The (11-20) surface of Ca-Ag-Sn compound Ca4Ag3Sn (R-3m) (outermost layer Ca4Ag3Sn, subsurface Ca4Ag3Sn) was studied in DFT-r2SCAN, where its work function Φ equals 3.02 eV.
Within DFT-r2SCAN, the (20-1) surface of Mg-Pd-Ga compound Mg2PdGa2 (C2/m) (outermost layer Mg, subsurface MgGa) is found to have a work function Φ of 3.80 eV.
Within DFT-r2SCAN, the (0001) surface of Pd3Tl2S2 (R-3m) (ending in Tl over S) is found to have a work function Φ of 4.10 eV.
Within DFT-r2SCAN, the (001) surface of lanthanum yttrium tin oxide (La2Y2Sn2O) (I4/mmm) (outermost layer La, subsurface Sn) is found to have a work function Φ of 2.27 eV.
The (100) surface of barium aluminum silicide (Ba2Al7Si) (P-4m2) (outermost layer BaAl3Si, subsurface BaAl4) was studied in DFT-r2SCAN, where its work function Φ equals 3.43 eV.
Within DFT-r2SCAN, the (111) surface of La6Mg23C (Fm-3m) (ending in 3 Mg over Mg) is found to have a work function Φ of 3.66 eV.
Within DFT-r2SCAN, the (101) surface of nickel phosphide (Ni3P) (I-4) (outermost layer Ni, subsurface Ni and NiP) is found to have a work function Φ of 4.77 eV.
The (010) surface of Np-Pt compound NpPt (Cmcm) (outermost layer Np, subsurface Pt) was studied in DFT-r2SCAN, where its work function Φ equals 2.78 eV.